First-principles data

Task: estimate the rev-vdW-DF2 result for the band of the Si-H stretch of SiH bonded to three Si (one mode per cell) at the reacting site after the step SiH3Cl(g) → SiH2Cl* + H* (at the two atoms of one dimer (bare Si and bare Si)) on silicon (001) (clean, 2x1 reconstruction) (cell area 2.4 nm²) (remark: not checked against measurements; the product may have lower forms).
Answer: per-cell infrared absorption intensity for light polarized normal to the surface 9.4 km/mol

Task: estimate the PBEsol result for the band of the bend of CH bonded to two C and Hf (mixed with the rock of CH3 bonded to N; the 2nd highest in wavenumber of 5 such; 2 modes per cell) at the reacting site before the step O-Hf(C5H5)(NMe2)2* → O-HfH(C5H5)(NMe2)* + MeN=CH2 (earlier: HfCp(NMe2)3 binds at O-H and loses NMe2 as HNMe2) on (101) surface of α-cristobalite SiO2 with 4.9 Q³ silanols/nm² (cell area 1.6 nm²) (remark: not checked against measurements).
Answer: per-cell infrared absorption intensity for light polarized normal to the surface 0.8 km/mol